First-principles data

Compound, Symmetry, System, Functional, Result
ordered Hf2BiSb0.5P0.5, "P-3m1, #164", -, DFT (LDA), N(E) within ~0.4 eV of EF 0.326 states/eV per atom
Mg4La5Al, "P4/mmm, #123", -, r2SCAN+D3(BJ)-ATM+SOC, N(E) within ~0.4 eV of EF 0.932 states/eV per atom
MnGaGe, "P4/nmm, #129", "Co substituting for Mn, 1 in 8", hybrid DFT (HSE06), N(E) within ~0.4 eV of EF 0.262 states/eV per atom; spin polarisation in the vicinity of the Fermi level -14.39 %; net spin magnetic moment per cell 26.24 μB; maximum spin magnetic moment on a single atom 3.848 μB
ordered Ba0.5Ca0.5IrN, "P-4m2, #115", -, AM05, N(E) within ~0.4 eV of EF 0.387 states/eV per atom